DFT results

1. Ag2 In2 Se5 Te1 Zn2 (P1, no. 1): PET-OMAD-S (machine-learned potential) bulk elastic modulus 52 GPa
2. Ca2 S1 Se2 Sn1 (Imm2, no. 44): DFT-PBEsol bulk elastic modulus 55 GPa